the dissociation step H2(a) → 2 H(a) on Rh(111) bearing an adlayer of 2.5 EtCp per square nanometre (1.57 nm² cell) was studied in r²SCAN+rVV10//rev-vdW-DF2 (remark: not checked against measurements; an adsorbed state may be short-lived; it may split as it lands; the slab's lower magnetic state isn't used), where its surface reaction energy ΔE, each adsorbate in its own cell equals -1.00 eV. Within r²SCAN, a Ga atom (bonded to 4 O at 1.84 to 1.92 Å) in non-crystalline In-Ga oxide of metal composition In:Ga = 2:1 (defect-free, quenched sample 2) (remark: such values missed their lab check; a learned potential made the glass) is found to have a ⁷¹Ga QCC (C_Q) of 13.6 MHz and an EFG asymmetry parameter η of 0.44.